formula, space group, case, functional, result
Mg2NiTa2O8, C2/c, "(001) surface, ending in half a plane of O over O, half a plane of O and O", r²SCAN+U, outward displacement of the outermost O atoms relative to the slab centre -0.61 angstrom
strontium thiogallate(010) surface, No. 66, "terminated by half a plane of Sr, with S beneath", r2SCAN meta-GGA, outward displacement of the outermost Sr atoms relative to the slab centre -0.57 angstrom